{"formula": "BiSb2Te4", "sg": "R-3m", "xc": "r2SCAN+rVV10", "volume-specific absorption cross-section σ_abs/V of a small sphere in H₂O (400–700 nm) [μm²/μm³]": 7.2, "volume-specific absorption cross-section σ_abs/V of a small sphere in H₂O (700–1350 nm) [μm²/μm³]": 2.4}